Calculated properties

## Co in P63/mmc, cleavage through a sheet of Sc on Co sites in the (0001) plane, 4.78 Sc per nm² or 1 per 4 primitive cells of the plane, neutral cell, cut between atomic planes 1.98 Å apart
r2SCAN+rVV10 on rescaled PBEsol geometries results
remark: not checked against measurements
Griffith work of fracture after relaxation (both fracture surfaces together): 4.00 J/m²

## In-Ga-Zn oxide (amorphous, 5:1:6 metal atomic ratio), O atom (bonded to 3 In and 1 Zn at 2.06 to 2.20 Å), melt-quench model no. 2, without defects
LAK on r2SCAN geometries results
remark: such values missed their lab check; a learned potential made the glass
¹⁷O NMR quadrupolar coupling parameter C_Q: -1.74 MHz

## monoclinic P21/c HfO2, ε_xx = ε_yy = +2% referred to the polar phase's (111) plane, this phase's own lowest-energy orientation
DFT (LDA) results
remark: not checked against measurements
average low-frequency dielectric constant at constant strain: 18.5
zero-frequency out-of-plane permittivity, strain-clamped, with long axis roughly 55° and twofold axis roughly 55° from the film normal and the normal in the obtuse monoclinic angle: 19.2
mean high-frequency relative permittivity: 5.14
smallest principal component of the clamped static dielectric tensor: 15.3
intermediate principal static dielectric constant (strain-clamped): 19.6
maximum principal static dielectric constant, strain-clamped: 20.5

## wurtzite AlN with Mg on 4.17% of the cation sites and Ge on 4.17% of the cation sites, stress-free, one quasi-random Al44Mg2Ge2N48 cell
hybrid DFT (HSE06) results
√(C_33^D/ρ): 10.86 km s⁻¹